First-principles data

We ran r2SCAN+rVV10 on the reaction Ga* + DME(g) → Ga(DME)* (DME = 1,2-dimethoxyethane) at a top Ga atom (originally bonded to 5 F) on fivefold site of GaF3(01-12) (2.01 nm² cell) (remark: not checked against measurements) and found that its reaction energy of the ligand's uptake is -2.13 eV.
When intralayer Mo interstitial in free-standing monolayer 2H-WS2 is calculated with r2SCAN+rVV10 (remark: the same atoms are lower as another defect; not checked against measurements), the binding energy of the free neutral atom to the sheet (positive if bound) is 0.76 eV.
When α-Ga2O3 (R-3c) with Sn on 3.12% of the Ga sites (1.3×10²¹ cm⁻³) (periodic array of neutral dopants, at the undoped r2SCAN lattice, no spin-orbit coupling) is calculated with LAK on r2SCAN geometries (remark: not checked against measurements), the change in VBM energy due to doping, with the host atom cores as reference is -0.056 eV, the valence-band-edge spectral weight after doping is 98 %, the proportion of the VBM wavefunction residing on Sn is 0.1 %, the conduction-band shift ΔE_c relative to the undoped crystal, aligned at the host cores is -0.116 eV, the fraction of spectral weight preserved at the conduction band edge is 99 % and the projection of the CBM state onto Sn is 4.0 %.
We ran r2SCAN on HSE06 geometries on rhodium substituting for gallium (RhGa) in monoclinic IGZO [P2/m] (Ga and Zn ordered in rows, charge -1, spin 1/2, about Cs symmetry, nucleus: Zn with 4 O at 1.95 to 1.99 Å, 3.14 Å from the atom with the most spin, mean of 2 alike) (remark: the sign means little, as η is near 1) and found that its quadrupole coupling constant of ⁶⁷Zn is 7.53 MHz.
When palladium in an interstitial position (Pd_i) in cubic zinc telluride [F-43m] is calculated with r2SCAN+rVV10 with HSE06 band edges (remark: a lower state may be missing; spin-orbit coupling matters here, and is left out; less sure for a partly filled d or f shell), the (+/0) CTL above the VBM is 0.19 eV and the (+/0) CTL below the CBM is 2.13 eV.
We ran DFT-PBEsol on indium interstitial migration in alpha-calcium fluoride (path: the lowest for long-range travel, charge +1) (remark: depends on the cell's size; a rival form or path lies close; not checked against measurements) and found that its pressure derivative of the migration barrier, dE_m/dP is -0.7 Å^3, its lowest slope of migration energy vs. tensile biaxial strain in the (001) plane among hop orientations is -38 meV/%, its maximum ∂E_m/∂ε_biax over orientations, (001) plane, tensile strain positive is 30 meV/%, its (∂E_m/∂ε)_min over orientations, uniaxial stress along [110], tension positive is -109 meV/% and its max. dE_m/dε over orientations (uniaxial stress ∥ [110], tensile ε > 0) is 89 meV/%.
We ran r2SCAN+rVV10//rev-vdW-DF2 on NH3* → NH2* + H* on Ru(0001) precovered with 2.9 CH2CHCH2/nm² (1.02 nm² cell) (remark: the same calculation in rev-vdW-DF2 missed its lab check on clean surfaces' barriers; any barrier to entering the layer is left out) and found that its apparent activation energy relative to the gas-phase reactant is 0.22 eV.
We ran PBEsol on r2SCAN+rVV10 geometries on a zero-bias MIM junction of FE Hf0.5Zr0.5O2(111) (Pca2_1) with Ru(0001) on both sides (6 cation planes thick, ordered alloy, hcp Ru strained to fit the film, abrupt single-domain model, polarization counted from cubic fluorite, with Mo in place of all the outermost cations and 1 O added for each outermost cation at its top interface) (remark: not checked against measurements; rough, as the potential in the film isn't linear; such voltages were far off in lab checks, mostly with the wrong sign) and found that its built-in bias from the top-minus-bottom electron barrier difference at zero electric displacement is 0.33 V.